With DD-PBE0, we obtain for H_i in a-In-Si-O (In:Si = 14:1) (simulation cell of 152 atoms, sample ID 2, Fermi level at the conduction band bottom, energies vs. ½H₂) (remark: a learned potential made the glass; not checked against measurements) a formation energy at the most stable site in charge state +1 of -1.17 eV and a formation energy of the charge -1 defect at its most stable site, with only hydrides counted in the -1 state of 0.88 eV.